First-principles data

According to r2SCAN+rVV10, HNMe2 adsorbed on amorphous SiO2 with 4.1 OH per nm² (coverage 0.69 per nm², intact) (remark: one small patch, and a learned potential made the glass; the surface is metastable, as it has a lower form; at best metastable, as a reacted form is lower in r2SCAN+rVV10) has a Bader charge on the adsorbate (net, positive for electron loss) of 0.13 e and an adsorbate-induced shift of the vacuum level of -0.41 eV.